DFT results

Formula, Theory, θc [°], Equilibrium interface separation deq [Å]
Sn(100) on top of TaN-terminated Ta2N(11−21) (ε-Fe2N structure), r²SCAN+rVV10, 0, 2.32
Re(0001) on top of TaN(001) (rock salt structure), r²SCAN+rVV10, 80.5, 2.25